Relaxed structures from a DFT study of interstitial Be at the threading edge (a-type) dislocation in AlN (P63mc)

They can include metastable forms and reference structures, such as a clean host or a free molecule. Learned potentials proposed many of the starting structures, and made any amorphous part.

The defect in the dipole's cell (Al340BeN340), relaxed in r2SCAN:
681
Lattice="26.4386 0 -0.0002 1.6211 26.9622 -0.0001 0 0 9.9566" pbc="T T T"
Al 20.693 13.583 -0.001
Al 17.769 13.758 0.001
Al 19.285 16.406 0.01
Al 16.388 16.66 0.01
Al 13.453 16.855 0
Al 20.868 19.03 0.046
Al 18.026 19.318 0.032
Al 15.057 19.51 0.012
Al 20.294 21.812 0.043
Al 16.945 22.098 0.004
Al 13.738 22.258 -0.001
Al 18.825 24.582 0
Al 15.491 24.815 -0.001
N 8.975 9.056 1.82
N 25.054 16.476 1.837
N 23.551 19.112 1.764
N 26.378 19.362 1.836
N 24.422 21.872 1.804
N 27.556 22.114 1.839
N 22.212 0.147 1.896
N 18.944 0.154 1.904
N 15.63 0.326 1.907
N 25.534 0.294 1.888
N 2.417 0.467 1.888
N 12.303 0.543 1.904
N 5.727 0.624 1.894
N 9.011 0.669 1.9
N 20.585 2.808 1.895
N 23.822 2.84 1.892
N 17.349 2.873 1.901
N 0.668 2.968 1.891
N 14.054 3.043 1.903
N 3.987 3.139 1.893
N 7.346 3.326 1.899
N 10.699 3.278 1.903
N 19.022 5.504 1.895
N 22.197 5.483 1.89
N 25.386 5.542 1.889
N 15.825 5.609 1.901
N 2.181 5.681 1.893
N 12.55 5.818 1.907
N 5.483 5.9 1.903
N 8.985 6.247 1.93
N 20.661 8.186 1.885
N 23.722 8.201 1.881
N 17.617 8.263 1.888
N 26.772 8.308 1.879
N 14.624 8.431 1.885
N 3.329 8.5 1.874
N 11.742 8.706 1.861
N 6.196 8.786 1.851
N 19.203 10.943 1.883
N 22.183 10.897 1.876
N 25.163 10.975 1.87
N 16.259 11.107 1.885
N 1.669 11.162 1.869
N 13.358 11.342 1.878
N 4.575 11.401 1.864
N 7.478 11.627 1.854
N 10.473 11.603 1.859
N 20.703 13.617 1.877
N 23.65 13.635 1.862
N 17.783 13.78 1.886
N 26.567 13.828 1.86
N 14.879 14.009 1.887
N 3.043 14.052 1.864
N 5.976 14.246 1.864
N 11.961 14.221 1.876
N 8.972 14.304 1.868
N 22.174 16.283 1.862
N 19.287 16.432 1.886
N 1.519 16.712 1.855
N 16.396 16.682 1.898
N 4.465 16.892 1.863
N 13.462 16.874 1.887
N 7.462 16.983 1.871
N 10.475 16.978 1.878
N 20.826 19.092 1.938
N 17.993 19.339 1.912
N 2.894 19.533 1.856
N 15.041 19.526 1.898
N 5.918 19.641 1.87
N 12.026 19.639 1.888
N 8.974 19.678 1.879
N 16.893 22.1 1.903
N 4.257 22.247 1.87
N 7.412 22.327 1.881
N 10.565 22.332 1.89
N 13.721 22.255 1.899
N 22.203 24.365 1.911
N 18.812 24.568 1.919
N 25.606 24.58 1.874
N 2.49 24.774 1.878
N 15.484 24.798 1.909
N 5.757 24.915 1.885
N 12.224 24.944 1.9
N 8.995 24.983 1.892
N 20.152 21.835 1.98
Al 25.026 18.245 2.439
Al 26.102 21.131 2.445
Al 27.33 23.883 2.45
Al 18.959 1.972 2.476
Al 22.206 1.962 2.472
Al 15.671 2.13 2.48
Al 25.49 2.088 2.47
Al 2.362 2.255 2.471
Al 12.342 2.347 2.48
Al 5.694 2.426 2.473
Al 9.014 2.482 2.476
Al 20.604 4.61 2.477
Al 23.802 4.641 2.474
Al 17.403 4.675 2.48
Al 0.594 4.759 2.474
Al 14.152 4.837 2.484
Al 3.872 4.924 2.477
Al 7.249 5.122 2.493
Al 10.818 5.062 2.508
Al 19.113 7.302 2.483
Al 22.195 7.28 2.479
Al 25.282 7.339 2.477
Al 16.056 7.405 2.486
Al 1.907 7.471 2.478
Al 13.058 7.589 2.488
Al 4.896 7.66 2.48
Al 10.21 7.899 2.488
Al 7.699 7.957 2.493
Al 20.68 9.977 2.482
Al 23.696 9.993 2.476
Al 17.682 10.058 2.485
Al 26.692 10.104 2.473
Al 14.729 10.232 2.483
Al 3.203 10.296 2.471
Al 11.826 10.489 2.476
Al 6.101 10.553 2.471
Al 8.968 10.754 2.472
Al 19.201 12.727 2.486
Al 22.182 12.676 2.477
Al 25.16 12.76 2.468
Al 16.264 12.902 2.486
Al 1.651 12.957 2.465
Al 13.355 13.133 2.482
Al 4.566 13.184 2.468
Al 7.486 13.375 2.474
Al 10.447 13.355 2.479
Al 20.691 15.384 2.488
Al 23.665 15.402 2.465
Al 17.772 15.565 2.494
Al 26.57 15.616 2.456
Al 3.043 15.841 2.462
Al 14.871 15.803 2.49
Al 5.985 16.018 2.47
Al 11.942 15.996 2.484
Al 8.967 16.072 2.477
Al 22.207 18.029 2.47
Al 19.324 18.197 2.513
Al 1.468 18.501 2.452
Al 16.453 18.476 2.502
Al 4.433 18.675 2.462
Al 13.499 18.66 2.489
Al 7.454 18.763 2.471
Al 10.488 18.758 2.48
Be 23.657 20.588 2.459
Al 18.376 21.101 2.501
Al 2.728 21.312 2.451
Al 15.251 21.306 2.487
Al 5.854 21.424 2.463
Al 12.118 21.424 2.48
Al 8.987 21.463 2.472
Al 20.428 23.626 2.503
Al 23.984 23.631 2.454
Al 17.078 23.878 2.489
Al 4.159 24.029 2.459
Al 13.815 24.042 2.482
Al 7.389 24.115 2.468
Al 10.597 24.122 2.475
Al 22.2 26.222 2.471
Al 18.871 26.375 2.48
Al 25.529 26.371 2.467
Al 2.418 26.556 2.464
Al 15.542 26.595 2.481
Al 5.723 26.706 2.467
Al 12.252 26.744 2.477
Al 8.996 26.782 2.472
Al 21.24 20.634 3.019
N 23.044 20.742 3.949
N 10.244 7.817 4.344
N 7.671 7.857 4.342
N 6.104 10.523 4.349
N 8.965 10.724 4.329
N 7.491 13.355 4.349
N 23.657 15.388 4.341
N 26.566 15.604 4.345
N 22.113 17.998 4.333
N 24.962 18.246 4.324
N 1.441 18.489 4.341
N 26.001 21.131 4.338
N 18.954 1.991 4.389
N 22.206 1.981 4.383
N 25.492 2.115 4.378
N 15.668 2.152 4.393
N 2.362 2.283 4.38
N 12.335 2.375 4.395
N 5.696 2.452 4.387
N 9.013 2.505 4.392
N 20.605 4.621 4.381
N 17.405 4.688 4.386
N 23.802 4.655 4.378
N 0.59 4.777 4.377
N 3.866 4.945 4.383
N 14.154 4.856 4.391
N 7.254 5.147 4.393
N 10.791 5.102 4.395
N 19.117 7.298 4.375
N 22.195 7.28 4.372
N 25.276 7.338 4.368
N 16.069 7.394 4.375
N 1.89 7.463 4.365
N 4.861 7.633 4.359
N 13.087 7.564 4.368
N 17.675 10.041 4.373
N 20.678 9.966 4.37
N 23.697 9.984 4.364
N 26.696 10.091 4.361
N 14.721 10.208 4.372
N 3.206 10.277 4.359
N 11.821 10.46 4.359
N 19.185 12.704 4.371
N 22.18 12.662 4.361
N 25.167 12.745 4.354
N 1.661 12.939 4.355
N 16.242 12.873 4.375
N 13.337 13.108 4.37
N 4.577 13.163 4.354
N 10.436 13.333 4.355
N 20.667 15.353 4.363
N 17.738 15.526 4.38
N 3.047 15.824 4.351
N 14.85 15.778 4.38
N 5.989 16.004 4.355
N 11.928 15.979 4.369
N 8.963 16.06 4.36
N 19.236 18.131 4.383
N 16.42 18.452 4.39
N 13.485 18.647 4.381
N 4.424 18.667 4.356
N 7.45 18.758 4.364
N 10.482 18.751 4.372
N 18.296 21.1 4.423
N 2.697 21.317 4.359
N 15.231 21.309 4.401
N 5.845 21.43 4.368
N 12.113 21.428 4.386
N 8.983 21.469 4.376
N 20.429 23.597 4.429
N 23.962 23.698 4.354
N 17.073 23.9 4.409
N 27.315 23.898 4.364
N 4.154 24.047 4.371
N 7.388 24.131 4.377
N 10.597 24.137 4.385
N 13.813 24.061 4.395
N 22.187 26.243 4.392
N 18.869 26.393 4.399
N 25.529 26.403 4.377
N 2.417 26.584 4.375
N 15.537 26.623 4.396
N 5.724 26.732 4.38
N 8.996 26.803 4.385
N 12.249 26.767 4.391
Al 12.558 5.825 4.944
Al 5.465 5.908 4.935
Al 8.974 6.304 4.863
Al 8.971 8.998 4.942
Al 1.517 16.696 4.947
Al 23.428 19.135 4.93
Al 26.321 19.349 4.93
Al 24.238 21.888 4.905
Al 18.938 0.18 4.965
Al 22.214 0.171 4.955
Al 25.534 0.322 4.955
Al 15.625 0.352 4.97
Al 2.416 0.494 4.957
Al 5.726 0.646 4.959
Al 12.298 0.569 4.968
Al 9.008 0.689 4.962
Al 20.586 2.826 4.962
Al 17.347 2.894 4.965
Al 23.825 2.862 4.957
Al 0.667 2.994 4.956
Al 14.053 3.067 4.964
Al 3.984 3.164 4.956
Al 7.344 3.349 4.953
Al 10.696 3.308 4.956
Al 19.027 5.512 4.964
Al 22.198 5.492 4.961
Al 15.833 5.617 4.961
Al 25.383 5.554 4.957
Al 2.169 5.693 4.952
Al 20.662 8.182 4.967
Al 23.722 8.199 4.962
Al 17.62 8.254 4.97
Al 26.768 8.303 4.96
Al 14.629 8.414 4.97
Al 3.321 8.486 4.96
Al 6.199 8.747 4.953
Al 11.738 8.673 4.959
Al 19.195 10.926 4.973
Al 22.184 10.886 4.967
Al 25.169 10.965 4.96
Al 1.676 11.146 4.958
Al 16.246 11.083 4.974
Al 13.343 11.317 4.969
Al 4.585 11.378 4.958
Al 7.486 11.598 4.959
Al 10.457 11.573 4.963
Al 20.693 13.593 4.974
Al 23.653 13.624 4.96
Al 17.761 13.746 4.98
Al 26.575 13.815 4.954
Al 3.054 14.033 4.954
Al 14.858 13.982 4.975
Al 5.986 14.227 4.959
Al 11.943 14.199 4.97
Al 8.968 14.287 4.963
Al 22.153 16.261 4.956
Al 19.253 16.379 4.997
Al 25.04 16.474 4.95
Al 16.374 16.653 4.984
Al 4.467 16.877 4.956
Al 13.446 16.854 4.978
Al 7.461 16.972 4.962
Al 10.467 16.965 4.969
Al 20.712 18.99 5.018
Al 17.953 19.309 5.005
Al 2.868 19.522 4.95
Al 15.024 19.513 4.989
Al 5.908 19.636 4.959
Al 12.018 19.633 4.977
Al 8.969 19.675 4.967
Al 20.001 21.773 5.026
Al 16.849 22.114 5.008
Al 27.494 22.11 4.955
Al 4.238 22.253 4.954
Al 7.405 22.335 4.962
Al 10.56 22.339 4.97
Al 13.709 22.264 4.982
Al 22.197 24.401 4.96
Al 18.803 24.587 4.984
Al 25.593 24.601 4.954
Al 2.48 24.793 4.952
Al 15.478 24.826 4.978
Al 5.754 24.933 4.957
Al 8.993 24.999 4.963
Al 12.221 24.963 4.97
N 11.742 8.705 6.839
N 6.195 8.786 6.829
N 8.975 9.056 6.798
N 25.164 10.975 6.848
N 1.667 11.166 6.848
N 4.574 11.403 6.843
N 7.478 11.627 6.832
N 10.472 11.603 6.838
N 23.648 13.629 6.838
N 26.56 13.841 6.842
N 3.039 14.056 6.842
N 5.974 14.247 6.842
N 8.971 14.304 6.846
N 22.154 16.231 6.816
N 25.021 16.51 6.833
N 1.506 16.719 6.833
N 4.459 16.892 6.842
N 7.459 16.983 6.849
N 23.369 19.187 6.823
N 26.318 19.369 6.808
N 2.867 19.529 6.836
N 5.908 19.639 6.849
N 24.295 21.927 6.772
N 27.492 22.097 6.849
N 18.942 0.158 6.883
N 22.21 0.155 6.872
N 15.633 0.321 6.886
N 25.536 0.301 6.866
N 2.416 0.465 6.867
N 12.305 0.541 6.883
N 5.726 0.622 6.872
N 9.011 0.668 6.879
N 20.584 2.811 6.873
N 23.822 2.843 6.87
N 17.348 2.874 6.879
N 0.669 2.97 6.869
N 14.055 3.041 6.881
N 3.987 3.138 6.871
N 7.346 3.326 6.878
N 10.699 3.277 6.881
N 19.022 5.504 6.873
N 22.197 5.483 6.868
N 25.387 5.543 6.868
N 15.824 5.608 6.879
N 2.181 5.682 6.872
N 12.551 5.817 6.886
N 5.483 5.9 6.881
N 8.985 6.247 6.909
N 20.66 8.184 6.863
N 23.722 8.201 6.859
N 17.616 8.261 6.866
N 26.772 8.309 6.857
N 14.624 8.431 6.864
N 3.329 8.502 6.852
N 19.2 10.938 6.86
N 22.183 10.893 6.853
N 16.257 11.104 6.864
N 13.357 11.341 6.856
N 20.695 13.601 6.852
N 17.778 13.774 6.867
N 14.877 14.008 6.865
N 11.96 14.222 6.854
N 19.275 16.418 6.878
N 16.392 16.681 6.875
N 13.46 16.875 6.866
N 10.473 16.978 6.857
N 20.775 19.014 6.859
N 17.985 19.335 6.892
N 15.038 19.526 6.878
N 12.024 19.64 6.867
N 8.97 19.678 6.858
N 20.236 21.793 6.911
N 16.925 22.085 6.914
N 4.237 22.241 6.853
N 7.406 22.325 6.861
N 10.565 22.331 6.871
N 13.729 22.252 6.884
N 22.2 24.388 6.886
N 18.824 24.551 6.9
N 25.604 24.603 6.865
N 2.481 24.768 6.858
N 15.49 24.793 6.889
N 5.754 24.912 6.864
N 12.226 24.943 6.879
N 8.994 24.981 6.871
Al 25.899 21.142 7.347
Al 22.205 1.966 7.448
Al 25.492 2.091 7.447
Al 2.361 2.254 7.449
Al 3.202 10.299 7.45
Al 6.1 10.554 7.449
Al 25.159 12.76 7.446
Al 1.646 12.965 7.443
Al 4.562 13.186 7.446
Al 23.656 15.394 7.44
Al 26.548 15.641 7.431
Al 3.031 15.847 7.439
Al 5.98 16.019 7.448
Al 22.151 17.948 7.43
Al 24.91 18.33 7.389
Al 1.415 18.514 7.422
Al 4.414 18.676 7.438
Al 7.447 18.763 7.449
Al 2.685 21.309 7.421
Al 5.842 21.423 7.44
Al 23.974 23.621 7.391
Al 27.308 23.875 7.419
Al 4.151 24.026 7.436
Al 7.387 24.114 7.446
Al 22.2 26.23 7.446
Al 25.529 26.384 7.436
Al 2.414 26.553 7.44
Al 5.721 26.704 7.445
Al 18.957 1.974 7.454
Al 15.672 2.127 7.458
Al 12.343 2.345 7.459
Al 5.694 2.425 7.451
Al 9.014 2.481 7.455
Al 20.603 4.612 7.455
Al 23.802 4.642 7.452
Al 17.402 4.675 7.458
Al 0.595 4.76 7.452
Al 14.152 4.836 7.462
Al 3.873 4.924 7.455
Al 7.25 5.122 7.471
Al 10.819 5.061 7.487
Al 19.112 7.301 7.461
Al 22.195 7.28 7.457
Al 25.282 7.339 7.455
Al 16.056 7.404 7.465
Al 1.907 7.471 7.456
Al 13.058 7.589 7.466
Al 4.895 7.66 7.459
Al 10.21 7.899 7.466
Al 7.699 7.957 7.472
Al 20.679 9.975 7.459
Al 23.696 9.992 7.454
Al 17.68 10.055 7.464
Al 26.692 10.105 7.451
Al 14.728 10.231 7.462
Al 11.826 10.488 7.455
Al 8.968 10.754 7.45
Al 19.195 12.718 7.465
Al 22.18 12.671 7.454
Al 16.26 12.899 7.466
Al 13.354 13.133 7.46
Al 7.485 13.375 7.453
Al 10.446 13.355 7.457
Al 20.678 15.359 7.467
Al 17.761 15.559 7.477
Al 14.868 15.803 7.468
Al 11.94 15.996 7.462
Al 8.964 16.073 7.455
Al 19.303 18.188 7.504
Al 16.45 18.477 7.482
Al 13.498 18.66 7.469
Al 10.486 18.758 7.458
Al 21.7 20.544 7.456
Al 18.459 21.075 7.495
Al 15.268 21.301 7.474
Al 12.121 21.423 7.461
Al 8.984 21.463 7.451
Al 20.469 23.605 7.459
Al 17.092 23.873 7.472
Al 13.819 24.041 7.463
Al 10.598 24.121 7.455
Al 18.878 26.367 7.46
Al 15.545 26.591 7.461
Al 12.253 26.743 7.456
Al 8.996 26.78 7.451
N 25.277 7.338 9.346
N 1.891 7.463 9.343
N 4.862 7.633 9.337
N 13.088 7.565 9.346
N 10.245 7.817 9.322
N 7.671 7.857 9.32
N 20.677 9.965 9.348
N 23.698 9.982 9.342
N 26.698 10.089 9.339
N 3.207 10.277 9.337
N 6.104 10.523 9.327
N 11.822 10.461 9.338
N 8.966 10.724 9.307
N 22.181 12.656 9.34
N 25.172 12.738 9.331
N 1.662 12.94 9.332
N 13.341 13.111 9.349
N 4.577 13.164 9.332
N 10.437 13.334 9.333
N 7.492 13.355 9.327
N 20.672 15.337 9.345
N 23.669 15.364 9.32
N 26.569 15.609 9.319
N 3.048 15.826 9.329
N 5.991 16.004 9.333
N 11.934 15.981 9.347
N 8.966 16.061 9.339
N 22.143 17.901 9.303
N 24.957 18.269 9.274
N 1.433 18.494 9.317
N 4.424 18.667 9.332
N 7.453 18.758 9.342
N 25.954 21.121 9.292
N 2.693 21.311 9.33
N 5.845 21.429 9.345
N 23.967 23.687 9.344
N 27.311 23.9 9.341
N 4.152 24.046 9.348
N 18.955 1.993 9.368
N 22.207 1.987 9.361
N 25.493 2.12 9.356
N 15.669 2.151 9.371
N 2.362 2.284 9.358
N 12.336 2.372 9.373
N 5.696 2.451 9.366
N 9.014 2.504 9.37
N 20.605 4.623 9.36
N 17.405 4.688 9.364
N 23.802 4.657 9.356
N 0.591 4.779 9.355
N 3.866 4.945 9.361
N 14.154 4.855 9.369
N 7.255 5.147 9.371
N 10.792 5.101 9.373
N 19.116 7.299 9.354
N 22.195 7.28 9.35
N 16.069 7.395 9.354
N 17.675 10.041 9.352
N 14.723 10.211 9.351
N 19.185 12.701 9.35
N 16.248 12.881 9.355
N 17.76 15.548 9.362
N 14.861 15.784 9.359
N 19.344 18.189 9.382
N 16.472 18.462 9.373
N 13.507 18.649 9.361
N 10.491 18.752 9.351
N 21.743 20.633 9.369
N 18.505 21.096 9.414
N 15.289 21.304 9.381
N 12.131 21.427 9.365
N 8.989 21.468 9.354
N 20.472 23.628 9.397
N 17.099 23.895 9.386
N 7.389 24.13 9.355
N 10.601 24.135 9.363
N 13.824 24.056 9.373
N 22.199 26.252 9.372
N 18.875 26.393 9.377
N 25.529 26.421 9.353
N 2.416 26.585 9.352
N 15.543 26.616 9.375
N 5.724 26.731 9.358
N 8.998 26.802 9.363
N 12.252 26.764 9.369
Al 8.974 6.304 9.841
Al 18.941 0.183 9.943
Al 22.215 0.182 9.936
Al 15.629 0.35 9.947
Al 25.539 0.332 9.933
Al 2.417 0.495 9.934
Al 5.727 0.645 9.937
Al 12.302 0.565 9.945
Al 9.01 0.687 9.94
Al 20.586 2.828 9.941
Al 17.347 2.894 9.943
Al 23.825 2.865 9.936
Al 0.669 2.996 9.935
Al 14.053 3.067 9.942
Al 3.984 3.164 9.934
Al 7.345 3.349 9.931
Al 10.697 3.307 9.934
Al 19.026 5.513 9.942
Al 22.198 5.493 9.939
Al 15.833 5.617 9.94
Al 25.384 5.555 9.935
Al 2.17 5.694 9.93
Al 12.559 5.825 9.923
Al 5.465 5.908 9.913
Al 20.662 8.181 9.945
Al 23.722 8.198 9.941
Al 17.619 8.254 9.949
Al 26.77 8.302 9.938
Al 14.629 8.416 9.948
Al 3.321 8.486 9.938
Al 6.199 8.748 9.931
Al 11.738 8.673 9.937
Al 8.971 8.998 9.92
Al 22.184 10.882 9.946
Al 25.172 10.96 9.939
Al 1.677 11.146 9.935
Al 13.344 11.318 9.947
Al 4.585 11.379 9.936
Al 7.486 11.598 9.937
Al 10.458 11.573 9.941
Al 23.66 13.608 9.94
Al 26.576 13.816 9.927
Al 3.055 14.033 9.932
Al 5.987 14.227 9.937
Al 11.944 14.2 9.948
Al 8.969 14.287 9.941
Al 25.04 16.473 9.906
Al 1.518 16.698 9.922
Al 4.469 16.877 9.933
Al 7.463 16.972 9.94
Al 10.471 16.965 9.948
Al 23.408 19.044 9.892
Al 26.316 19.341 9.907
Al 2.869 19.519 9.924
Al 5.91 19.635 9.936
Al 8.974 19.675 9.945
Al 24.454 22.014 9.941
Al 27.51 22.111 9.897
Al 4.239 22.252 9.928
Al 7.408 22.333 9.938
Al 10.57 22.337 9.947
Al 22.198 24.42 9.941
Al 25.618 24.641 9.923
Al 2.484 24.796 9.929
Al 5.755 24.933 9.935
Al 8.995 24.998 9.941
Al 12.227 24.959 9.948
Al 19.195 10.925 9.952
Al 16.248 11.087 9.952
Al 14.862 13.986 9.954
Al 22.167 16.21 9.955
Al 12.031 19.632 9.955
